Computed values

- amorphous Ga2O3 (a-Ga2O3), Ga atom (bonded to 5 O; 3.31 Å from the defect) at an O vacancy holding one H (charge +1; as H on metal; the missing O was bonded to 3 Ga; nearest metals Ga at 1.9 Å, Ga at 2.2 Å, Ga at 2.6 Å, Ga at 2.7 Å and Ga at 2.9 Å): HSE06 on r2SCAN geometries (remark: such values missed their lab check; a learned potential made the glass) ⁷¹Ga quadrupolar coupling constant C_Q 10.7 MHz
- amorphous Ga-Zn oxide (Ga:Zn = 5:1), Ga atom (bonded to 5 O; 2.10 Å from the defect) at an O vacancy (charge 0; the missing O was bonded to 3 Ga; nearest metals Ga at 1.6 Å, Ga at 1.7 Å, Ga at 2.1 Å, Zn at 2.8 Å and Ga at 3.0 Å): LAK on r2SCAN geometries (remark: such values missed their lab check; a learned potential made the glass) ⁷¹Ga quadrupolar coupling constant C_Q 9.8 MHz